Computed values

tetragonal CSi3 in P-4m2, No. 115, at 6 GPa; PBE; mean atomic volume 14 Å^3/atom